{"formula": "monoclinic hafnia", "case": "pair made of substitutional S on the O site and substitutional Zr on the Hf site, charge -1, spin 1/2, on the O site with 3 Hf at a mean 2.08 Å, about C1 symmetry, nucleus: Hf with 7 O at 2.05 to 2.26 Å, 5.6 Å from the atom with the most spin", "xc": "DD-PBE0 on HSE06 geometries", "net spin on the atom (in its Voronoi cell) [electrons]": 0.002}